DFT results

Compound	Symmetry	Functional	Remark	Result
Ag3Zr3S8 (silver zirconium sulfide)	R-3m	DFT (r2SCAN)	elastically unstable	elastic constant (C11) 112 GPa; elastic constant (C12) 59.8 GPa; elastic constant (C13) 50.6 GPa; elastic constant (C33) 96.5 GPa; elastic constant (C44) -3.6 GPa; elastic constant (C14) 9.3 GPa
intermetallic YPd3Zn9	C2/m	DFT (r2SCAN)	-	colour CIELAB (L*) 85; colour CIELAB (a*) 0.00; colour CIELAB (b*) 12; colour CIELAB (C*) 12
HfZrZnN (hafnium zirconium zinc nitride)	Cmcm	DFT (r2SCAN)	-	nearest neighbours (Hf–N) 2.21 Å; nearest neighbours (Zr–N) 2.23 Å; nearest neighbours (Zn–Zn) 2.58 Å
NiGaTe2 (nickel gallium telluride)	I-42d	r2SCAN+rVV10	-	site moments (Ni) 0.37 μB
ordered Cs0.5Li0.5TlBr4	R32	r2SCAN+rVV10	-	quadrupole coupling size (Li) 0.046 MHz; highest NQR line (Li) 0.023 MHz; field gradient Vzz (Tl) 0.80 ×10²¹ V/m²; field gradient's asymmetry (Tl) 0.00
Ti5PtSb3 (titanium platinum antimonide)	P6_3/mcm	DFT (r2SCAN)	-	mean Bader basin volume (Ti) 11.6 Å³; mean Bader basin volume (Pt) 21.7 Å³; mean Bader basin volume (Sb) 27.6 Å³
CaPdAs (calcium palladium arsenide)	Pnma	DFT (r2SCAN)	-	electron density of states mass 1.7 m_e; effective density of conduction states at 300 K 5.8e+19 per cm³; distance to the next conduction band 0.00 eV; hole mass 0.58 m_e; hole density of states mass 3.0 m_e; effective density of valence states at 300 K 1.3e+20 per cm³
intermetallic Y4Ni2Zn5	P2/m	DFT (r2SCAN)	-	permittivity at 633 nm (ε1) -9.7; permittivity at 633 nm (ε2) 16